First-principles data

[r2SCAN meta-GGA] rhombohedral Pb₅Pt₆Sn in R32, No. 155, biaxially strained by -2.25% in the (0001) plane: lowest q = 0 optical phonon frequency ν_opt (minus sign if imaginary) = 53.95 cm⁻¹
[DFT (PBEsol)] tetragonal C₄GeSi₃Ta₂ in I-4m2, No. 119, biaxially strained by -3% in the (110) plane: lowest q = 0 optical phonon frequency ν_opt (minus sign if imaginary) = 42.21 cm⁻¹
[PET-OMat-S (machine-learned potential)] cubic Au₆SbSn in Fm-3m, No. 225: lowest q = 0 optical phonon frequency ν_opt (minus sign if imaginary) = 31.65 cm⁻¹
[r2SCAN meta-GGA] tetragonal MoNbTaW in I4/mmm, No. 139, biaxially strained by -1.5% in the (001) plane: lowest q = 0 optical phonon frequency ν_opt (minus sign if imaginary) = 123.5 cm⁻¹
[r2SCAN meta-GGA] rhombohedral BiBr₆KNa₂ in R3, No. 146, (0001) in-plane biaxial strain of +1.6%, no out-of-plane cell relaxation: lowest q = 0 optical phonon frequency ν_opt (minus sign if imaginary) = 43.85 cm⁻¹
[PET-MAD-S 1.6 (machine-learned potential)] monoclinic GeMoSi₃V in Cm, No. 8, biaxially strained by +1.5% in the (100) plane: lowest q = 0 optical phonon frequency ν_opt (minus sign if imaginary) = 171.9 cm⁻¹
[DFT (PBEsol)] ScAlPAs in R3m, +1% biaxial strain in the (11-20) plane, other dimensions held: lowest q = 0 optical phonon frequency ν_opt (minus sign if imaginary) = 27.51 cm⁻¹, relative permittivity εr (electronic contribution, averaged over directions) = 9.385, directionally averaged long-wavelength refractive index = 3.063
[HSE06 hybrid DFT] AgZn2Ga in R3m: lowest q = 0 optical phonon frequency ν_opt (minus sign if imaginary) = 58.82 cm⁻¹
[HSE06 hybrid DFT] orthorhombic SiY₂Zn in Amm2, No. 38: lowest q = 0 optical phonon frequency ν_opt (minus sign if imaginary) = 126.2 cm⁻¹
[r2SCAN meta-GGA] hexagonal Ag₃CuTi₂ in P-6m2, No. 187, biaxially strained by +1.5% in the (11-20) plane: lowest q = 0 optical phonon frequency ν_opt (minus sign if imaginary) = 36.82 cm⁻¹
[DFT (PBEsol)] orthorhombic Rh₂Ta in Cmmm, No. 65, biaxially strained by +0.8% in the (001) plane: lowest q = 0 optical phonon frequency ν_opt (minus sign if imaginary) = 91.40 cm⁻¹
[DFT (PBEsol)] tetragonal AgGa₂Zn₅ in I4/mmm, No. 139: lowest q = 0 optical phonon frequency ν_opt (minus sign if imaginary) = 63.87 cm⁻¹